| Compound | System | Functional | Shortest Mg–O bond length (central atom to ligand) [Å] | Longest center-to-ligand Mg–O distance [Å] | Smallest oxygen–magnesium–oxygen angle [degrees] | Maximum O–Mg–O valence angle [degrees] |
|---|---|---|---|---|---|---|
| gaseous Mg(OH)(hfac)⁺ | doublet, cation of: (hexafluoroacetylacetonato)(hydroxo)magnesium | ωB97X-D3(BJ) | 1.727 | 2.049 | 84 | 138 |